Calculated properties

Formula, Case, Method, Remark, Chain tilt with respect to the substrate normal [deg]
bare Ni(111) surface, "ordered monolayer of the thiol C10H5F17S (R-SH → RS* + ½ H2, R = 1H,1H,2H,2H-perfluorodecyl), 2.4 × 10¹⁴ molecules/cm², 1 per cell", rev-vdW-DF2, this kind of calculation missed its lab check; such tilts were far too large, 56
bare AlN(101̄0) surface, "ordered monolayer of the phosphonic acid C11H25O4P (R-PO(OH)2 → RPO3H* + H*, R = 11-hydroxyundecyl, H* on a surface anion), 3.24 × 10¹⁴ molecules/cm², 1 per cell", rev-vdW-DF2, "this kind of calculation missed its lab check; such tilts were far too large; protons moved, so the layer isn't quite the equation's product", 52
bare GaN(101̄0) surface, "ordered monolayer of the phosphonic acid C12H11O3P (R-PO(OH)2 → RPO3H* + H*, R = biphenyl-4-yl, H* on a surface anion), 3.04 × 10¹⁴ molecules/cm², 1 per cell", rev-vdW-DF2, "this kind of calculation missed its lab check; such tilts were far too large; protons moved, so the layer isn't quite the equation's product", 44